B-type Sc2O3 (C2/m), neutral O interstitial, 30-atom cell, O-rich
functional: SevenNet-0 (machine-learned potential)
formation energy E_f: 1.8 eV